{"compound": "a-HfO2 (6.7 OH/nm²)", "system": "reaction O-H* + SiMe2(C2H4CF3)(NMe2) → O-SiMe2(C2H4CF3)* + HNMe2 (SiMe2(C2H4CF3)(NMe2) = (dimethylamino)dimethyl(3,3,3-trifluoropropyl)silane), 1.19 nm² surface unit cell, gas-phase pressure of 10 Pa", "method": "transition-state theory on r2SCAN+rVV10", "remark": "this method missed its lab check on sticking probabilities; a higher saddle may lie on the way; an upper limit; one patch of a glass that a learned potential made", "Arrhenius activation energy of the reaction from the adsorbed state (250 °C) [eV]": 0.99, "log10 of the prefactor of the reaction from the adsorbed state in s⁻¹ (250 °C)": 12.2, "log10 of the rate constant of the reaction from the adsorbed state in s⁻¹ (250 °C)": 2.6, "log10 of the reaction probability per collision (250 °C)": -5.7}